Within r2SCAN+rVV10, SnSiTe2 (Pm) is found to have an a-axis lattice thermal conductivity at 300 K (r2SCAN, phonon BTE) of 2.12 W m⁻¹ K⁻¹, a lattice thermal cond. κ_latt ∥ b (T = 300 K, r2SCAN, Boltzmann eq.) of 2.99 W m⁻¹ K⁻¹, a phonon thermal conductivity along the c axis at 300 K from r2SCAN Boltzmann transport calculations of 1.93 W m⁻¹ K⁻¹, a mean free path above which phonons carry half of the heat at 300 K (Boltzmann transport, r²SCAN) of 10.0 nm, a direction-averaged phonon thermal conductivity of the isotopically pure crystal at 300 K from the Boltzmann transport equation with r2SCAN of 2.38 W m⁻¹ K⁻¹ and a proportion of heat-carrying phonon scattering due to four-phonon interactions in an r2SCAN BTE calculation at 300 K of 11.2 %.